Simulation summary

Q: What does LAK on r2SCAN geometries give for an In atom (with a share of the trapped electrons; neighbours O at 2.10, 2.14 and 2.15 Å; nearest metal In at 2.87 Å; 3.4 Å from the defect) at interstitial H (charge -1; as a hydroxyl; nearest metals Ga at 2.4 Å, Ga at 2.4 Å, Zn at 2.6 Å, Zn at 3.1 Å and Zn at 3.1 Å) in InGaZnO₄ in the amorphous phase (remark: such values missed their lab check, which had only other elements; a learned potential made the glass; metals trap two of the electrons, and in HSE06 such forms are almost never as stable as charge +1; includes a lasting rearrangement of the glass)?
A: The quadrupole coupling C_Q of ¹¹⁵In is -233 MHz and the field-gradient asymmetry η is 0.33.

Q: What does r2SCAN+rVV10 give for the etch step (*O)2SiCl2 + HF(g) → (*O)SiCl2F + *OH (HF breaking the Si-O back bond) on hydroxylated (0001) surface of α-quartz SiO₂ with 9.7 geminal Si-OH groups per nm² (1.44 nm² supercell)?
A: The change in the cell's outward dipole (with the products adsorbed, from the surface before the step) is -0.11 e Å.